Simulation summary

| Formula | Symmetry | System | Theory | Remark | Result |
|---|---|---|---|---|---|
| Sc2Au2Sn | P4/mbm | r2SCAN structure | LAK | - | Sharvin conductance per unit area through the (001) plane 0.630 ×10¹⁵ S/m²; Sharvin conductance per unit area through the (100) plane 0.225 ×10¹⁵ S/m²; Sharvin conductance per unit area through the (110) plane 0.216 ×10¹⁵ S/m²; Sharvin conductance per unit area through the (101) plane 0.591 ×10¹⁵ S/m²; Sharvin conductance per unit area through the (111) plane 0.560 ×10¹⁵ S/m² |
| surface reaction MoCl₅_ads → MoCl₄_ads + Cl_ads on Mo(110) with 23.2 × 10¹⁴ cm⁻² of preadsorbed B | - | periodic surface cell of 1.12 square nanometres | r2SCAN+rVV10//rev-vdW-DF2 | the same calculation in rev-vdW-DF2 missed its lab check on clean surfaces' barriers; the saddle is mainly another motion than the bond's breaking; further bonds break past the saddle | intrinsic activation energy of the surface step, from the adsorbed reactant 0.27 eV; energy of the activated complex relative to the reactant in the gas phase -1.28 eV |
| EtSH adsorbed on bare Si0.5Ge0.5(100), with buckled dimers (p(2×2)) | - | intact molecule, surface coverage 0.82 nm^-2 | r2SCAN+rVV10 | this method missed its lab check; one random arrangement of the alloy | ΔE_ads (negative means binding) -1.41 eV |
| tetragonal Hf₀.₅Zr₀.₅O₂:Ti (P42/nmc, Ti at 12.5% of cations) | - | in-plane lattice fixed to the polar phase's (001) plane at 0% biaxial strain, most stable orientation of this phase, one Hf₁₄Zr₁₄Ti₄O₆₄ special quasirandom structure | r2SCAN meta-GGA | the same calculation in r2SCAN+rVV10 missed its lab check; the tetragonal cell is distorted, and is tetragonal only on average | mean static k value at fixed strain 40.6; out-of-plane static dielectric constant (constant strain, c axis in plane) 50.9; smallest eigenvalue of the static εr tensor at zero strain change 18.7; intermediate principal low-frequency dielectric constant at constant strain, ionic plus electronic 49.3; largest eigenvalue of the static dielectric tensor at fixed strain 53.7 |
| loss of one H atom from adsorbed CH₃NC(CH₃)NCH₂ to the Co/Si-terminated CoSi(100) surface, leaving CH₃NC(CH₃)NCH* and H* | - | - | RPBE//rev-vdW-DF2 | - | intrinsic activation energy of the surface step, from the adsorbed reactant 0.97 eV; energy of the activated complex relative to the reactant in the gas phase -0.85 eV |
| adsorbed AlCl₃ on θ-phase TaN(0001) with every next-layer N site taken by NH | - | intact molecule, surface coverage 1.12 nm^-2 | RPA@PBEsol//r2SCAN+rVV10 | not checked against measurements; an idealized termination; counts from the monomer, though the vapour can be largely dimers; a bond of the surface opens | ΔE_ads (negative means binding) -1.77 eV |
| amorphous Si3N4 with 4.3 NH2 and 4.3 NH per nm² | - | reaction N-H* + HfCpCl3 → N-Hf(C5H5)Cl2* + HCl (HfCpCl3 = trichloro(cyclopentadienyl)hafnium), 1.16 nm² cell | r2SCAN+rVV10 | not checked against measurements; its edge-sharing tetrahedra may be unusually reactive; one patch of a glass that a learned potential made; the adsorbed by-product has given its proton to another atom; the slab has a lower form | reaction energy from the separated reactants to the adsorbed products -0.91 eV; by-product desorption energy 0.69 eV |
| bare Ru(0001) | - | reaction HfCpCl3 → C5H4Cl3Hf* + H* (by C-H scission; HfCpCl3 = trichloro(cyclopentadienyl)hafnium) at a full inhibitor layer of acetic acid (bound by AcOH → C2H3O2* + ½ H2; 7.6 per nm²), 1.57 nm² cell, gas at 10 Pa | transition-state theory on optB88-vdW//r2SCAN+rVV10 | not checked against measurements; a surface atom is drawn up, over an unknown barrier; from a constrained structure, not a true saddle; the final products' energy is unknown; the inhibitors move aside, over an unknown barrier; with estimated vibrations | log10(r_net / s⁻¹) per site at 150 °C, competing reactions neglected -68.7; log10(r_net / s⁻¹) per site at 250 °C, competing reactions neglected -56.0; log10(r_net / s⁻¹) per site at 350 °C, competing reactions neglected -47.3 |
| OH-terminated amorphous HfO₂ (6.7 OH nm⁻²) | - | C atom (bonded to 3 H and N; one of 8 alike) of intact adsorbed Zr(NMe2)4, surface concentration Γ = 0.84 nm⁻² | HSE06 ΔSCF on r2SCAN+rVV10 geometries | its lab check passed, but had no case like this; one small patch, and a learned potential made the glass; at best metastable, as a reacted form is lower; a bond of the surface opens | BE(C 1s) relative to E_vac of the surface prior to adsorption (single-line experimental calibration) 290.40 eV |
| dissociation of InH₂F into InHF and H in the gas phase | - | - | B2GP-PLYP-D3(BJ)//ωB97X-D3(BJ) | not checked against measurements | dissociation energy at 0 K 2.83 eV |
| (Mg_Ga + Hf_Ga) pair at the 180° (10-10) DW in wz-GaN | - | m-plane IDB*, defect in the 0 charge state at (0.333, 0.667, 0) + (-0.333, 0.333, -0.5), nonpolar parent setting, areal density 1/(99 Å²) | r2SCAN+rVV10 | - | shortest bond length of Hf in the energetically favored domain 2.01 Å; Hf Bader charge in the more stable domain 2.33 e |
| HfCl₄ adsorbed on fluorinated bixbyite Y₂O₃(111) with 3.1 bridging F per nm² | - | intact molecule, surface coverage 0.52 nm^-2 | r2SCAN+rVV10 | not checked against measurements; partly dissociated, with a bond stretched by over 18% | ΔE_ads (negative means binding) -3.21 eV |